First-principles data

[r2SCAN meta-GGA] kagome FeSn (space group P6/mmm): formation energy = 0.1 eV/atom